DFT results

Task: estimate the PET-OMAD-S (machine-learned potential) result for K₂Pt in Fm3̄m (remark: without LO-TO splitting).
Answer: highest-frequency Γ mode without LO–TO splitting 118 cm⁻¹

Task: estimate the r2SCAN result for Mo₂NbW in P2/m (remark: without LO-TO splitting).
Answer: highest-frequency Γ mode without LO–TO splitting 259 cm⁻¹